Task: estimate the ωB97M-V/SMD//B3LYP-D4 with no outer waters result for [Co(C₆H₅N₃)(OH)(H₂O)₄]²⁺(aq) (octahedral, singlet, ligand bound by 1 ring N, protonated at ring N; ligand, in any protonation state: benzotriazole).
Answer: intrinsic atomic orbital (IAO) charge of the Co atom 1.45 e, intrinsic atomic orbital charge on the benzotriazole ligand 0.31 e, mean IAO fragment charge per aquo ligand 0.19 e, intrinsic atomic orbital (IAO) charge of the hydroxo ligand -0.53 e and highest IAO charge on any H atom 0.450 e

Task: estimate the ωB97M-V/SMD//B3LYP-D4 with no outer waters result for [Co(C₆H₁₂NO₄)(H₂O)₂]+ in aqueous media (distorted octahedral, quartet, ligand bound by 2 alcohol OH, 1 amine N and 1 carboxyl O, protonated at coordinated alcohol O ×2; ligand, in any protonation state: bicinate).
Answer: intrinsic atomic orbital (IAO) charge of the Co atom 1.40 e, intrinsic atomic orbital charge on the bicinate ligand -0.56 e, mean IAO fragment charge per aquo ligand 0.08 e, highest IAO charge on any H atom 0.436 e and unpaired spin population on the Co atom 2.77